First-principles data

Within r2SCAN, Mo2O6·H2O (Cmc2_1) is found to have an optical dielectric constant of 4.54. Bi2TlNaS4 (C2/m) was studied in r2SCAN+rVV10, averaged at 300 K, where its average hole effective mass equals 0.38 m0. Within r2SCAN+rVV10, LiSr2CuH6 (Fm-3m) is found to have a ΔEf of -0.51 eV/atom. Within r2SCAN, Hg3PtPd2Ra3 (P-62m) is found to have a density of 10.92 g/cm^3, an energy relative to competing phases of 62 meV/atom, a cohesive energy of the solid of 2.71 eV/atom and a DOS at EF of 0.34 per eV per atom. B2 ScMg (Pm-3m) was studied in isotropic Eliashberg theory in PBEsol, where its isotropic Eliashberg Tc equals 0.0 K. Within r2SCANh, FeNi2LiO4 (I4/mmm) is found to have a largest atomic magnetic moment of 3.95 μ_B, a magnetisation μ0M of 0.00 T and an energy of the lowest non-ferromagnetic order relative to the ferromagnetic state of -133 meV per magnetic atom. Tl2I4O3 (Cm) was studied in r2SCAN+rVV10, where its volume equals 28.9 Å³/atom. TlCs2SbI6 (I4/m) was studied in r2SCAN+rVV10, where its density equals 4.75 g/cm^3, its energy relative to competing phases equals 33 meV/atom and its cohesive energy of the solid equals 2.56 eV/atom.